formula	symmetry	system	method	conduction band minimum below the vacuum level [eV]
Mg$_{3}$Se$_{2}$S	Cmc2$_{1}$	(010) slab, 10.8 Å thick layer	DFT-PBEsol	3.54